| Crystal | Space group | System | Method | Result |
|---|---|---|---|---|
| Ga3AlBSb5 | R3m | - | PET-OMat-S (machine-learned potential) | lowest optical phonon at the zone centre (negative if imaginary) 33.66 cm⁻¹ |
| lead cadmium selenide (Pb3CdSe4) | P4/mmm | P4/mmm order | r2SCAN | lattice constant a 4.315 Å; lattice constant c 12.04 Å; density 7.777 g/cm³; mean distance to the nearest neighbour 2.914 Å |
| Co2Ni3Al3 | Amm2 | at 2.5 GPa | PBEsol | volume 11 Å³ per atom |
| intermetallic W9Nb2 | C2/m | - | PET-OMAD-S (machine-learned potential) | shear modulus (Hill average) 104.7 GPa; Young's modulus (Hill average) 277.9 GPa; Poisson's ratio (Hill average) 0.327; longitudinal speed of sound in a polycrystal 4.842 km/s; transverse speed of sound in a polycrystal 2.455 km/s; elastic Debye temperature 325.2 K |
| magnesium cadmium zinc telluride (Mg2CdZnTe4) | I-42m | -1% biaxial strain in the (001) plane | PBEsol | electron effective mass 0.12 electron masses |
| Ca3Sb2P | P-62m | - | MACE-MPA-0 (machine-learned potential) | shear modulus (Hill average) 20.29 GPa; Young's modulus (Hill average) 51.95 GPa; elastic constant C11 59.27 GPa; elastic constant C12 27.92 GPa; elastic constant C13 21.17 GPa; elastic constant C33 101.8 GPa |
| Li2TlGaSe4 | I-42m | - | HSE06 | lattice constant a 5.773 Å; lattice constant c 12.01 Å; density 5.011 g/cm³; mean distance to the nearest neighbour 2.478 Å; shortest distance from Ga to its first shell of neighbours 2.420 Å; longest distance from Ga to its first shell of neighbours 2.420 Å |
| C4H5N2O3P | P21/c | at 2 GPa | HSE06+D3(BJ) | computed smallest direct gap 3.844 eV |